DFT results

Formula  Space group  Case  Functional  Remark  Result
AlIrLiNb  F-43m  -  RPA@r2SCAN  -  formation energy per atom -0.68 eV/atom
GeO6V2  C2/m  spins alternating (010) planes  PBEsol  -  net spin moment 0.00 μ_B/atom
Cl2HNa  Pnnm  +1.5% uniaxial strain along [010]  LDA  -  CBM effective mass 0.41 m_e
Na3LiSe4  Amm2  -  r2SCAN  -  reciprocal of the direction-averaged inverse hole effective mass 1.994 m_e
W2GaC  R-3m  -  HSE06  -  calculated bandgap energy 0.00 eV
GeSe2Sn  P4/mmm  -  r2SCAN  -  atomic volume 24.8 Å^3/atom
PdSn4  Ccce  +1% uniaxial strain along [100]  MS1  -  calculated bandgap energy 0.00 eV
PdTeO3  P21/m  -  GW (G0W0@r2SCAN)  -  strong-absorption onset (α = 10 μm⁻¹) 3.020 eV; reflectance (589 nm) 18.48 %; index of refraction at 589 nm 2.508; k at 589 nm 0.007; index of refraction at 193 nm 2.189; k at 193 nm 1.156
Al2CoIr  P4/mmm  -  LDA  -  net spin moment 0.00 μ_B/atom
RuSbZr  P31m  -  AM05  -  formation energy per atom -0.59 eV/atom
Al4GeO4  Cmc21  -  TASK  -  calculated minimum direct band gap 4.537 eV
Fe7Pd  Pmmm  -  MACE-MPA-0 (machine-learned potential)  -  formation energy per atom 0.04 eV/atom
O8Pb5Si  P-1  -  r2SCAN+rVV10  -  median photon energy hν for optical transitions 5.567 eV
AuNiSn8  C222  -3% biaxial strain in the (001) plane  PBEsol  doubtful  strain energy 21.23 meV atom⁻¹
ZnIn2  Fm-3m  -  r2SCAN  -  atomic volume 23.3 Å^3/atom
BaFePtO6  P-31c  spins alternating (0001) planes  HSE06  doubtful  net spin moment 0.00 μ_B/atom
Br6CdCrK  P312  -1% biaxial strain in the (0001) plane  HSE06  -  calculated bandgap energy 3.20 eV
Cr3Rh13  Amm2  -  BLYP  -  net spin moment 0.19 μ_B/atom
La2SnBr2  R-3m  -1% biaxial strain in the (0001) plane  HSE06+D3  -  calculated bandgap energy 0.45 eV
Y2Ir6B  Fm-3m  +1% biaxial strain in the (001) plane  HSE06  -  density of electronic states g(E) within roughly 0.2 eV on either side of the Fermi level 0.341 states/eV per atom; strain energy 4.003 meV atom⁻¹; mean biaxial stress (tension positive) 4.133 GPa
CoPdAu2In  P3m1  -  PET-OMat-S (machine-learned potential)  -  formation energy per atom 0.02 eV/atom
Zr2CoNiBi2  P-4m2  -  MACE-MPA-0 (machine-learned potential)  -  atomic volume 20.2 Å^3/atom
Cu2SSnTe2  P3m1  -  LDA  doubtful  density of electronic states g(E) within roughly 0.2 eV on either side of the Fermi level 0.605 states/eV per atom
V6GaN  R-3  -  PBEsol  -  formation energy per atom -0.43 eV/atom